First-principles data

[SCAN+rVV10] tetragonal NbNiPd (I4mm): formation energy = -0.33 eV per atom
[BEEF-vdW] orthorhombic ZrMoSe4 (Pmmn): formation energy = -0.81 eV per atom
[MACE-MPA-0 (machine-learned potential)] YCuAl (C2/m): formation energy = -0.43 eV per atom
[r2SCAN+D3(BJ)] tetragonal Mg2WRh3 (P4/mmm): formation energy = -0.37 eV per atom
[PET-MAD-S 1.6 (machine-learned potential)] rhombohedral KTlPb2Cl6 (R3): formation energy = -1.54 eV per atom
[PET-OMat-S (machine-learned potential)] trigonal Cd3Sn3S4Se2 (P3m1): formation energy = -0.45 eV per atom
[MACE-MPA-0 (machine-learned potential)] monoclinic ordered Cd0.5Zn0.5Sn0.5Ge0.5Se2 (Pm): formation energy = -0.45 eV per atom
[PET-OMat-S (machine-learned potential)] Nb3VAu3 (P-6m2) (remark: not the ground state): formation energy = 0.14 eV per atom